First-principles data

| compound | space group | case | functional | calculated lowest direct bandgap [eV] |
|---|---|---|---|---|
| Sc$_{2}$GaAl$_{2}$N$_{5}$ | #160 | keeping the Sc$_{2}$InAl$_{2}$N$_{5}$ lattice | GW (G₀W₀@r2SCAN) | 2.878 |